1. Ca2AsPO7 [Cm]: r²SCAN CBM effective mass 0.59 m_e
2. Co2PbCs3F9 [P-3m1]: r²SCAN+U effective hole mass parallel to the ab plane 24 m_e
3. GaAu2Ti3 [P4/mmm]: r²SCAN L* (CIELAB colour) 76, colour parameter a* -1, yellowness (b*) 0.00, chroma C* 1
4. RhNiY2O6 [C2/m]: r²SCAN+U E_form -2.5 eV per atom
5. Cd4Te3Se [Pmm2]: r²SCAN + spin-orbit coupling SOC-induced valence-band spin splitting 0.00 meV, spin-splitting coefficient αVB 0.05 eV Å, conduction band spin-splitting energy 0.00 meV
6. Mn5LaSr4O13 [P2/m]: r²SCAN+U mean Bader atomic volume of strontium 15.4 Å^3, mean Bader atomic volume of lanthanum 18.0 Å^3, mean Bader atomic volume of manganese 8.9 Å^3, mean Bader atomic volume of oxygen 12.5 Å^3
7. SnAgPtPd [F-43m]: r²SCAN E_form -0.3 eV per atom
8. C11H12CuMoN2O9P2 [P-1]: r²SCAN+rVV10 shifted to the HSE06 gap refractive index at 589 nm in a direction 28° from the a axis 1.71, n (λ = 589 nm, E at 17° to c) 1.91, index of refraction at 589 nm along a principal axis tilted 27° from b 2.00
9. SnInAg2Ba [Imm2]: r²SCAN E_form -0.4 eV per atom
10. CoSrCl4 [I41/a]: r²SCAN+U+rVV10 Néel temperature TN 6.8 K, magnetic transition temperature from mean-field theory (MFT) 8.6 K, TCW -9.0 K, spin-wave bandwidth 1.5 meV, highest magnon speed 1.0 km/s, minimum spin-wave velocity 0.82 km/s
11. Cs4GeSe4 [P42/nmc]: r²SCAN+rVV10 mean Bader atomic volume of cesium 41.3 Å^3, mean Bader atomic volume of germanium 14.6 Å^3, mean Bader atomic volume of selenium 44.2 Å^3
12. RhMg3La [P21/m]: r²SCAN calculated band gap 0.0 eV